DFT results

Mg2Zn3Se4Te in R3m, (11-20) surface, slab thickness = 4.1 Å / WC / electron affinity χ: 3.01 eV